We ran hybrid DFT (HSE06) on TaIrZn (Imm2) (on the lattice of TaIrAu) (remark: without LO-TO splitting) and found that its highest zone-center phonon is 201 cm⁻¹.
We ran hybrid DFT (HSE06) on ordered In0.25Ga0.5Al0.25As (Pmm2) (+0.8% biaxial strain in the (100) plane) and found that its longest distance from In to its first shell of neighbours is 2.621 Å and its strain normal to the (100) plane is -0.442 %.
When SrLi2O2 (I41/amd) is calculated with DFT (PBEsol), the volume is 13.4 Å³ per atom.
When Sc4NO3 (Pm-3m) is calculated with HSE12s+SOC, the volume is 10.9 Å³ per atom.
We ran hybrid DFT (HSE06) on niggliite (PtSn) (remark: without LO-TO splitting) and found that its highest zone-center phonon is 192 cm⁻¹.
We ran mBEEF on Ti2MoPt (P4/mmm) and found that its density of states within about 0.4 eV of the Fermi level is 0.668 states/eV per atom.
When BaPdCdGa (R3m) (+2% uniaxial strain along [0001]) is calculated with DFT (r2SCAN), the mean transverse strain is -0.581 %.
When BaPb3Te4 (Cmmm) is calculated with DFT (r2SCAN), the lowest optical phonon at the zone centre (negative if imaginary) is -35.18 cm⁻¹, the mean electronic relative permittivity is 14.34 and the long-wavelength refractive index (mean over directions) is 3.787.
We ran hybrid DFT (HSE06) on CsRbTe (P4/nmm) and found that its computed smallest direct gap is 2.628 eV.
When Li2AgAs (P6_3/mmc) is calculated with DFT (PBEsol), the formation energy is -0.49 eV per atom.
When BaCa2PBi (P4mm) is calculated with DFT (PBEsol) (remark: doubtful), the hole mass (harmonic mean over directions) is 0.780 m_e.
When CoNi5Al2 (I4/mmm) is calculated with r2SCAN+rVV10, the volume is 11.0 Å³ per atom.